the CsLiSeO<sub>4</sub> (110) surface (space group F-43m) (t<sub>film</sub> = 11.5 Å) was studied in HSE, where its theoretical VBM–CBM gap equals 5.86 eV.
A Ge-for-Sb substitution (Ge<sub>Sb</sub>) (site 2 of 2) in Ga<sub>2</sub>Al<sub>2</sub>As<sub>3</sub>Sb (space group Cm) (1 of 6 replaced) was studied in r²SCAN, where its substitution energy E<sub>sub</sub> equals 0.40 eV.
Within r²SCAN, W substituting for Sn in rock-salt SnTe (space group Fm-3m) (1 in 16) is found to have a net spin magnetization integrated over the cell of 3.983 Bohr magnetons and a maximum spin magnetic moment on a single atom of 2.508 Bohr magnetons.
A Cu-for-Au substitution (Cu<sub>Au</sub>) in PdAuAg<sub>6</sub> (space group P-6m2) (1 of 6 replaced) was studied in r²SCAN, where its a-axis length equals 5.747 Å, its c-axis length equals 4.716 Å, its avg. dopant–NN distance (12 neighbors) equals 2.835 Å and its per-atom volume change ΔV/V<sub>0</sub> equals -0.672 %.
A Zr-for-Hf substitution (Zr<sub>Hf</sub>) in Hf<sub>2</sub>Mn<sub>3</sub>Ga (space group R-3m) (1 of 8 replaced) was studied in r²SCAN, where its substitution energy E<sub>sub</sub> equals 0.08 eV.
Within PET-OMat-S (machine-learned potential), the (100) surface of AgGaS2 (space group Pmn21) (3.9 Å film) is found to have a surface formation energy of 0.14 J m-2.
A neutral O vacancy defect (Vac<sub>O</sub>) (site 4 of 4) in YTiSi<sub>2</sub>O<sub>7</sub> (space group C2) (33-site supercell) was studied in HSE, where its max. displacement of host atoms equals 0.219 Å.
Within r²SCAN, BaSiSe<sub>3</sub> (space group C2/m) is found to have an a-axis length of 11.45 Å, a length of lattice vector b of 9.453 Å, a c-axis length of 5.401 Å and an angle between the a and c axes of the conventional cell of 93.33 °.
the GaB<sub>2</sub>As<sub>2</sub>Sb (100) surface (space group Imm2) (t<sub>film</sub> = 3.5 Å) was studied in DFT-LDA, where its VBM depth below vacuum equals 5.10 eV.
Within EV93, Sr<sub>2</sub>MgPd<sub>4</sub>Sb<sub>3</sub> (space group P-4m2) is found to have a mean density of states in a window of roughly ±0.4 eV centred on E<sub>F</sub> of 0.434 states/eV per atom.
Within r²SCAN, Pb<sub>4</sub>SeTe<sub>3</sub> (space group Cmmm) is found to have an a-axis length of 9.119 Å, a length of lattice vector b of 12.89 Å and a c-axis length of 4.560 Å.
Within vdW-DF2, a neutral Li interstitial defect (Li<sub>i</sub>) in K<sub>6</sub>O<sub>2</sub>ClBr (space group Cmmm) (30-site supercell) is found to have a theoretical widest gap in the density of states around E<sub>F</sub> of 0.650 eV and a theoretical E<sub>gap</sub> (HOMO-LUMO) of 0.000 eV.